At the SevenNet-l3i5 (machine-learned potential) level, Ni2Pt3Co in C2/m shows a lowest optical phonon at the zone centre (negative if imaginary) of 80.43 cm⁻¹.
According to MACE-MPA-0 (machine-learned potential), CdI2-type PdTe2 (-1% uniaxial strain along [1-100]) has a lowest optical phonon at the zone centre (negative if imaginary) of 64.11 cm⁻¹.
According to DFT (PBEsol), HfSi2O6 in C2 has a lowest optical phonon at the zone centre (negative if imaginary) of 68.62 cm⁻¹, a mean electronic relative permittivity of 2.660 and a long-wavelength refractive index (mean over directions) of 1.631.
At the r2SCAN meta-GGA level, Co in Fd-3m shows a lowest optical phonon at the zone centre (negative if imaginary) of -45.75 cm⁻¹.
At the MACE-MPA-0+D3(BJ) (machine-learned potential) level, AlInPSb in R3m (+2% uniaxial strain along [11-20], other dimensions held) shows a lowest optical phonon at the zone centre (negative if imaginary) of 49.16 cm⁻¹.
According to SevenNet-l3i5 (machine-learned potential), rock-salt ScN in Fm-3m (+2% biaxial strain in the (001) plane) has a lowest optical phonon at the zone centre (negative if imaginary) of 271.4 cm⁻¹.
According to DFT-LDA, Ti2CS2 in I4/mmm (remark: doubtful: it relaxed to a cell whose proportions differ from the given one's by over 8%) has a lowest optical phonon at the zone centre (negative if imaginary) of 136.0 cm⁻¹.
At the MACE-MPA-0 (machine-learned potential) level, SnPb2Se4 in Ama2 shows a lowest optical phonon at the zone centre (negative if imaginary) of 18.44 cm⁻¹.
At the DFT (PBE) level, 2H-InAs shows a lowest optical phonon at the zone centre (negative if imaginary) of 39.57 cm⁻¹.
At the MACE-MPA-0 (machine-learned potential) level, CrMgO4 in I4_1/amd shows a lowest optical phonon at the zone centre (negative if imaginary) of 64.42 cm⁻¹.
According to PET-OMAD-S (machine-learned potential), cubic TiSrO3 in Pm-3m (+2.4% biaxial strain in the (110) plane, other dimensions held) has a lowest optical phonon at the zone centre (negative if imaginary) of -197.7 cm⁻¹.
At the PET-OMAD-S (machine-learned potential) level, WS2 in P4_2/mnm shows a lowest optical phonon at the zone centre (negative if imaginary) of 46.68 cm⁻¹.